Compound, Space group, System, Method, Remark, Result
cubic magnesium oxide, "Fm-3m, No. 225", "recoiling O atom, 6 Mg nearest neighbours, 184-atom supercell at 0 K, initial velocity ~3° from [211] and 33° from the vector to one of those neighbours, aimed to miss the Mg atom 1.8 Å ahead by 1.1 Å", r2SCAN molecular dynamics, this method missed its lab check in oxides; the pseudopotentials are a few % off in the closest collision, threshold displacement energy for any permanent damage 70.8 eV; TDE for Frenkel pair production (PKA or any other atom) 70.8 eV
hexagonal silicon carbide, "P63mc, No. 186", "recoiling Si atom, polytype 4H, site: one of the inequivalent positions, coordination: 4 C, cell: 192 atoms at 0 K, recoil: ≈3° off a bond axis and toward that neighbor, angle to closest bond direction: 3°, angle to c: 109°, impact parameter: 0.1 Å to C lying 1.9 Å ahead", r2SCAN molecular dynamics, not checked against measurements, threshold displacement energy for any permanent damage 21.6 eV; TDE for Frenkel pair production (PKA or any other atom) 23.7 eV
cubic silicon, "Fd-3m, No. 227", "recoiling Si atom, PKA coordinated by 4 Si, 144-atom supercell, 0 K, recoil direction [-0.04 -0.73 1], 35° from the direction to a bonded neighbor, impact parameter 0.6 Å with the Si atom 3.8 Å ahead", r2SCAN molecular dynamics, "not checked against measurements; may be too low, as the damage wasn't relaxed", threshold displacement energy for any permanent damage 26.0 eV; TDE for Frenkel pair production (PKA or any other atom) 26.0 eV
hafnia, -, "recoiling O atom, monoclinic baddeleyite structure, axes a < b < c, β = 99°, bonded to 4 Hf, 192-atom cell at 0 K, kicked along [0.99 -1 -0.94], 71° from pointing at a bonded neighbour, on a line that passes 0.1 Å from the O atom 3.6 Å ahead", r2SCAN molecular dynamics, "this method missed its lab check in oxides; may be off, as a trajectory didn't conserve energy well", threshold displacement energy for any permanent damage 13.7 eV; TDE for Frenkel pair production (PKA or any other atom) 13.7 eV
SiO2, -, "recoiling O atom, α-quartz structure, bonded to 2 Si, 180-atom cell at 0 K, kicked along [-0.37 -0.63 1 -0.83], 23° from pointing at a bonded neighbour, on a line that passes 0.6 Å from the Si atom 1.5 Å ahead", r2SCAN molecular dynamics, "this method missed its lab check in oxides; the damage lies in a narrow window, as a stronger kick left none", threshold displacement energy for any permanent damage 34.2 eV; TDE for Frenkel pair production (PKA or any other atom) 41.0 eV
aluminum oxide, -, "recoiling Al atom, structure: corundum, PKA coordination: 6 O, cell: 190 atoms, temperature: 0 K, recoil angle to a bond axis: ~3° (away from that neighbor), angle from head-on to a bonded neighbor: 14°, angle to c axis: 61°, impact parameter: 0.5 Å (O atom 1.9 Å ahead)", r2SCAN molecular dynamics, this method missed its lab check in oxides, threshold displacement energy for any permanent damage 28.4 eV; TDE for Frenkel pair production (PKA or any other atom) 28.4 eV
molybdenum disulphide, -, "recoiling Mo atom, 2H polytype, bonded to 6 S, 150-atom cell at 0 K, at r2SCAN+rVV10's lattice, kicked about 3° off the line of one of its bonds, towards that neighbour, 3° from pointing at a bonded neighbour, 130° from the c axis, on a line that passes 0.1 Å from the S atom 2.4 Å ahead", r2SCAN molecular dynamics, not checked against measurements; an atom ends near the limit at which its site counts as vacant, TDE for Frenkel pair production (PKA or any other atom) 16.4 eV
silicon nitride, -, "recoiling N atom, β-Si3N4, 182-atom supercell, T = 0 K, site not on a 3-fold axis, coordinated by 3 Si, initial velocity ≈3° from [0001] and 34° from the vector to a bonded atom, N lying 2.9 Å along and 0.1 Å off the recoil line", r2SCAN molecular dynamics, not checked against measurements; an atom ends near the limit at which its site counts as vacant, TDE for Frenkel pair production (PKA or any other atom) 28.4 eV
cubic GeSi, "F-43m, No. 216", "recoiling Si atom, 144-atom simulation box at 0 K, 4 bonded Ge neighbours, impulse along [-1 1 0.2] at 43° to the direction towards one of them, Si atom 3.9 Å forward along the recoil axis and 0.5 Å off it", r2SCAN molecular dynamics, not checked against measurements, threshold displacement energy for any permanent damage 11.4 eV; TDE for Frenkel pair production (PKA or any other atom) 11.4 eV
hexagonal aluminum nitride, "P63mc, No. 186", "recoiling N atom, wurtzite phase, PKA bonded to 4 Al, 192 atoms, T = 0 K, launched ~3° off the direction opposite one of its bonds, 68° off the vector to a bonded neighbor and 106° off the c-axis, aimed to miss the N atom 4.1 Å ahead by 1.4 Å", r2SCAN molecular dynamics, not checked against measurements, threshold displacement energy for any permanent damage 21.6 eV; TDE for Frenkel pair production (PKA or any other atom) 21.6 eV
Ge, Fd-3m, "recoiling Ge atom, bonded to 4 Ge, 144-atom cell at 0 K, kicked about 3° off [100], 52° from pointing at a bonded neighbour, on a line that passes 1.9 Å from the Ge atom 1.5 Å ahead", r2SCAN molecular dynamics, not checked against measurements, threshold displacement energy for any permanent damage 16.4 eV; TDE for Frenkel pair production (PKA or any other atom) 16.4 eV